HSE gives V_O in an amorphous-HfO2 stack between TiN(001) electrodes (interface 1, a-HfO2 side, 6.2 Å from the electrode's surface plane, site bonded to 3 Hf, 8.6×10¹³ /cm²) (remark: one site in one model; includes a wider rearrangement of the stack; a lone defect's would differ; not checked against measurements) a formation energy at the electrode's Fermi level (against O2 molecules) of 5.28 eV, a scavenging energy to move this site's O into the electrode (negative if favourable) (between the electrode's inner atoms) of 6.94 eV, a scavenging energy to move this site's O into the electrode (negative if favourable) (in a vacancy of N that the electrode already has) of 1.25 eV and an energy to move this site's O to the nearer interface (negative if favourable) of 1.29 eV.